Q: What does GGA-PBEsol give for ordered Sn0.25Si0.75S2 (P-4, tetragonal) (remark: doubtful)?
A: The hole mass (harmonic mean over directions) is 1.233 m_e.

Q: What does GFN1-xTB (tight binding) give for Al1 As2 Ga5 P4 (P3m1, trigonal) (remark: without LO-TO splitting)?
A: The top optical phonon is 385 cm-1.